## ScTaRu2 (Fm-3m)
DFT (r2SCAN) results
surface energy of the lowest termination of the easiest face: 2.25 J/m²
work function of the lowest termination of the easiest face: 2.39 eV

## Heusler Co2NbAl
DFT (r2SCAN) results
surface energy of the lowest termination of the easiest face: 2.58 J/m²